Computed values

Within DFT-r2SCAN, potassium germyl (KGeH$_3$) (P2$_1$/m) is found to have a bulk modulus of 13 GPa.